Within PBE0-D3(BJ)//ωB97M-V, the gas-phase reaction CrO2Et2 → CrO2HEt + C2H4 (remark: not checked against measurements) is found to have a single-step enthalpy barrier at 298 K of 147.4 kJ mol⁻¹. Within HSE06 on r²SCAN geometries, an O atom (bonded to 1 In and 3 Zn; 3.85 Å from the defect) at an O vacancy (charge +2; the missing O was bonded to 2 In and 1 Zn; nearest metals In at 2.3 Å, Zn at 2.3 Å, In at 2.7 Å, Zn at 2.8 Å and Zn at 2.9 Å) in amorphous indium zinc oxide with an atomic In:Zn ratio of 1:3 (remark: such values missed their lab check; a learned potential made the glass) is found to have a C_Q (e²qQ/h) of ¹⁷O of 3.29 MHz. Within rev-vdW-DF2//r²SCAN+rVV10, the reaction F(g) → F(surface) on initially bare RuAl(110), after adsorbing 23.9 F per nm² (1.00 nm² cell) (remark: r2SCAN+rVV10 missed its lab check; a rebuilt layer, which a real surface needn't reach; r2SCAN+rVV10's magnetism here may be an artefact) is found to have a cumulative average reaction energy up to this coverage, starting from zero of -5.17 eV. Within scalar-relativistic r²SCAN, a pair of neutral Ar and As atoms in vacuum (Φ = V/V_C, with V_C the bare-nucleus Coulomb repulsion, lowest electronic state found) (remark: not checked against measurements) is found to have a screening function at an interatomic distance of 1.8 Å of 0.00109, a screening function at an interatomic distance of 2 Å of 0.000712, a screening function at an interatomic distance of 2.2 Å of 0.000554, a screening function at an interatomic distance of 2.4 Å of 0.000382, a screening function at an interatomic distance of 2.6 Å of 0.000227 and a screening function at an interatomic distance of 2.8 Å of 0.000131. polar orthorhombic HfO2 (space group Pca2_1) with 12.5% of the cations replaced by La and 6.25% by W (stress-free, single Hf26La4W2O64 special quasirandom structure, collective polarization reversal through the Pbcm intermediate with oxygen crossing the cation planes) was studied in r²SCAN+rVV10, where its volume per cation site at the transition state equals 34.02 Å³ and its calculated bandgap (at the transition state) equals 2.52 eV. Within RPBE ΔSCF on r²SCAN+rVV10 geometries, an Al atom (bonded to O and 2 C) of gaseous isopropoxodimethylaluminium (AlMe2(OiPr)) (isolated molecule) (remark: its lab check passed, but lacked some of these elements) is found to have an E_B(Al 2p3/2) − E_B(Al 2p3/2 of Al bonded to 3 Cl in gas-phase AlCl3) of -3.05 eV. Within r²SCAN+rVV10, wurtzite GaN containing 16.7 at.% yttrium relative to total cations ((0001)-oriented film at +2% biaxial strain, single Ga40Y8N48 special quasirandom structure, monodomain) is found to have a clamped-ion piezoelectric stress constant e33 of -0.76 C m⁻², an internal-strain contribution to the piezoelectric constant e33 of 2.49 C m⁻² and a clamped-ion elastic stiffness constant c33 of 367 GPa. Within rev-vdW-DF2, an ordered monolayer of the thiol C10H5F17S (R-SH → RS* + H*, R = 1H,1H,2H,2H-perfluorodecyl, H* on a surface anion) on adsorbate-free anatase TiO2(101) (packing density 2.58 molecules/nm², 1 per supercell) (remark: this kind of calculation missed its lab check; such tilts were far too large; protons moved, so the layer isn't quite the equation's product) is found to have a tail tilt angle θ from the surface normal of 50 deg. COOH(ads) → CO(ads) + OH(ads) on Rh(111) was studied in r²SCAN+rVV10//rev-vdW-DF2 (remark: the same calculation in rev-vdW-DF2 missed its lab check; the slab's lower magnetic state isn't used), where its reaction barrier measured from the adsorbed reactant equals 0.57 eV. Within r²SCAN+rVV10, the reaction HfCl4 → HfCl3* + Cl* on clean Cu(100) (1.01 nm² supercell) (remark: not checked against measurements) is found to have a ΔE, separated reactants → adsorbed products of -1.44 eV. An O atom (neighbours Ga at 1.87 Å (which has 4 O), Zn at 2.18 Å (4 O), Ga at 2.23 Å (4 O), In at 2.25 Å (6 O); 2.93 Å from the defect) at an O vacancy (charge +1; the missing O was bonded to 1 Ga and 2 Zn; nearest metals Zn at 1.6 Å, Ga at 2.0 Å, Zn at 2.2 Å, Ga at 3.2 Å and In at 3.6 Å) in amorphous In-Ga-Zn oxide (In:Ga:Zn = 1:4:1) was studied in LAK on r²SCAN geometries (remark: a learned potential made the glass; this form is never the stable one in HSE06), where its s-like net spin within the atom's PAW radius equals 0.004 electrons and its α minus β p-electron population in the atom's PAW sphere equals 0.057 electrons. Within B2GP-PLYP-D3(BJ)//ωB97X-D3(BJ), gaseous Cu(acac)(NH3) (name: (acetylacetonato)(ammine)copper) (remark: not checked against measurements; the ion is at best metastable; a dipole-bound anion wouldn't show in this basis) is found to have an adiabatic electron affinity (AEA) with the anion as a loose complex of fragments of -0.71 eV. the reaction Al(C2H5)F* → AlF* + C2H5* on Al/Co-terminated CoAl(110) was studied in harmonic transition-state theory on RPBE//rev-vdW-DF2, where its lg(k_fwd/s⁻¹) at 200 °C equals 7.6, its lg(k_fwd/s⁻¹) at 300 °C equals 8.4, its lg(k_fwd/s⁻¹) at 400 °C equals 8.9 and its log₁₀(k_−1/s⁻¹), reverse step, per site with θ = 1 for each reacting adsorbate, T = 300 °C equals 8.4. a pair of neutral Ar and Ti atoms in vacuum (lowest state found, impact parameter b = 0, vs. E_cm) was studied in scalar-relativistic r²SCAN (remark: not checked against measurements), where its turning-point distance for a collision energy of 1000 eV equals 0.4737 Å and its turning-point distance for a collision energy of 3000 eV equals 0.3104 Å. Within ωB97M-V/SMD//B3LYP-D4 with no outer waters, [Zn(HO2)(OH)(H2O)3] dissolved in water (distorted trigonal bipyramidal, singlet, ligand bound by 1 O, protonated at O; ligand, in any protonation state: peroxide) is found to have an IAO charge on Zn of 1.54 e, a net charge on the HO2 ligand from IAO population analysis of -0.80 e, a mean q_IAO per H₂O ligand of 0.03 e, a partial charge on the hydroxide ligand from intrinsic atomic orbital analysis of -0.84 e and a highest IAO charge on any H atom of 0.434 e. Within r²SCAN+rVV10, an isolated slab with 5 metal-atom layers built from bulk P21/c HfO2 in the (111) orientation (pristine surface, (2×1) cell) (remark: not checked against measurements) is found to have an ECN of cation layer 1 from each surface, averaged over the two sides of 5.6, an ECN of cation layer 2 from each surface, averaged over the two sides of 6.7 and an ECN of cation layer 3 from each surface, averaged over the two sides of 6.7.